When GeAs$_2$Te$_4$ in P6$_3$mc, hexagonal is calculated with HSE06, the calculated bandgap is 0.0 eV.
When orthorhombic PdS$_2$ is calculated with r2SCAN+rVV10, the K$_0$ is 53 GPa.
We ran HSE06+D3 on KMg2BiSe in Pnma and found that its mean atomic volume is 26 Å³ per atom.
When Cu3Au-type Pt$_3$Cr is calculated with r2SCAN, the calculated density is 17.85 g cm⁻³, the energy relative to competing phases is -9 meV/atom, the cohesive energy is 5.47 eV atom⁻¹ and the density of states at the Fermi level is 1.24 per eV per atom.